Calculated properties

| compound | space group | system | theory | result |
|---|---|---|---|---|
| NiPdLa₂Sb₂ | P6̄m2 | - | PBEsol | lowest zone-centre optic mode frequency (negative when imaginary) -49.62 cm^-1 |
| C₄H₁₀F₄GeS₂ | P2₁/c | pressure: 1.5 GPa | SevenNet-0+D3(BJ) (machine-learned potential) | lowest zone-centre optic mode frequency (negative when imaginary) 41.05 cm^-1 |
| Ba4BiTe2I | I4/mmm | - | PET-MAD-S 1.6 (machine-learned potential) | lowest zone-centre optic mode frequency (negative when imaginary) 37.27 cm^-1 |
| SiSn | P3̄m1 | - | PBEsol | lowest zone-centre optic mode frequency (negative when imaginary) 43.85 cm^-1 |
| C₁₄H₁₀Ga₂Cl₄O₄ | P1̄ | - | rVV10 | lowest zone-centre optic mode frequency (negative when imaginary) 48.74 cm^-1 |
| ZrPr₂O₂ | I4/mmm | - | PBEsol | lowest zone-centre optic mode frequency (negative when imaginary) 75.08 cm^-1 |
| Pb₃PdBa | I4mm | - | HSE06 | lowest zone-centre optic mode frequency (negative when imaginary) 44.17 cm^-1 |
| SnBa₂GeO₆ | P4/mmm | - | SevenNet-l3i5 (machine-learned potential) | lowest zone-centre optic mode frequency (negative when imaginary) -118.7 cm^-1 |
| CuMoO₄ (copper(II) molybdate) | Cmcm | - | PBEsol | lowest zone-centre optic mode frequency (negative when imaginary) 62.92 cm^-1 |
| HfIr2VO8 | C222 | - | PET-OMat-S (machine-learned potential) | lowest zone-centre optic mode frequency (negative when imaginary) -190.6 cm^-1 |
| C7H9N | C2/c | at 1.5 GPa | rVV10 | lowest zone-centre optic mode frequency (negative when imaginary) 55.72 cm^-1 |
| MoCrTi₂ | P4/mmm | - | PBEsol | lowest zone-centre optic mode frequency (negative when imaginary) 134.9 cm^-1 |
| C6H4Br2O2Se | Pc | at 2 GPa | r²SCAN+D3(BJ) | lowest zone-centre optic mode frequency (negative when imaginary) 30.59 cm^-1 |
| Co₅Te₈ | C2/m | - | PET-OMat-S (machine-learned potential) | lowest zone-centre optic mode frequency (negative when imaginary) 66.62 cm^-1 |
| Al₃N₂As | I4̄m2 | - | PBEsol | lowest zone-centre optic mode frequency (negative when imaginary) 130.6 cm^-1 |
| InMn₂Ta | P4/mmm | - | PET-OMat-S (machine-learned potential) | lowest zone-centre optic mode frequency (negative when imaginary) 103.7 cm^-1 |
| Mn₅VTa₄ | P4/mmm | - | PET-OMat-S (machine-learned potential) | lowest zone-centre optic mode frequency (negative when imaginary) 50.02 cm^-1 |
| Cu₂Au₇ | C2/m | - | EAM (force field) | lowest zone-centre optic mode frequency (negative when imaginary) 62.76 cm^-1 |
| C₁₈H₁₀O₄ | P1̄ | - | r²SCAN+D3(BJ) | lowest zone-centre optic mode frequency (negative when imaginary) 53.24 cm^-1 |
| PtZr₃Hf₃Sb₂ | P6̄2m | - | PET-OMat-S (machine-learned potential) | lowest zone-centre optic mode frequency (negative when imaginary) 80.43 cm^-1 |
| FeZr₂Si₃ | P6₃/mmc | - | PBEsol | lowest zone-centre optic mode frequency (negative when imaginary) 136.6 cm^-1 |
| PdAg₃Co₁₂ | P6̄m2 | - | MACE-MPA-0 (machine-learned potential) | lowest zone-centre optic mode frequency (negative when imaginary) 31.86 cm^-1 |
| L12 Cu₃Ag | Pm3̄m | - | EAM (force field) | lowest zone-centre optic mode frequency (negative when imaginary) 118.2 cm^-1 |
| Zr₂ZnFeO₆ | R3 | - | PET-OMat-S (machine-learned potential) | lowest zone-centre optic mode frequency (negative when imaginary) 115.7 cm^-1 |
| ZnCu₂CdSc₄ | R3̄m | - | PBEsol | lowest zone-centre optic mode frequency (negative when imaginary) 72.02 cm^-1 |
| AlIn₃Zn₂O₈ | R3̄m | - | SevenNet-l3i5+D3(BJ) (machine-learned potential) | lowest zone-centre optic mode frequency (negative when imaginary) 71.42 cm^-1 |
| In₃Lu₂Ce | P4/mmm | - | PET-OMat-S (machine-learned potential) | lowest zone-centre optic mode frequency (negative when imaginary) 53.79 cm^-1 |
| YZnAl4 | F-43m | - | SevenNet-0 (machine-learned potential) | lowest zone-centre optic mode frequency (negative when imaginary) 15.33 cm^-1 |
| TcAg₂F₆ | P3̄m1 | - | PET-MAD-S 1.6 (machine-learned potential) | lowest zone-centre optic mode frequency (negative when imaginary) -92.69 cm^-1 |
| InNa₂BO₄ | I4̄ | - | PBEsol | lowest zone-centre optic mode frequency (negative when imaginary) 124.0 cm^-1; average ε_∞ 3.351; polarization-averaged long-wavelength refractive index 1.831; Δn (n_e − n_o) 0.039 |
| RbCsH₂ | P4/mmm | (110) in-plane biaxial strain of +1.2% | PBEsol | lowest zone-centre optic mode frequency (negative when imaginary) 24.27 cm^-1; average ε_∞ 3.683; polarization-averaged long-wavelength refractive index 1.919 |
| La₄GeTeSe₂ | I4/mmm | - | SevenNet-0 (machine-learned potential) | lowest zone-centre optic mode frequency (negative when imaginary) 34.44 cm^-1 |